## Al(CH3CH(CH2)CH3)2(EtCp) adsorbed on Al/Ni-terminated NiAl(110)
rev-vdW-DF2 results
remark: some starts fell apart, so it may be short-lived
shortest Al–Ni bond length between adsorbate and surface: 2.52 Å
shortest aluminum-aluminum bond from adsorbate to surface: 2.92 Å
shortest C–Al bond length between adsorbate and surface: 2.52 Å
length of the longest Al-C bond within the adsorbed species: 2.18 Å
longest intra-adsorbate C-C bond length: 1.55 Å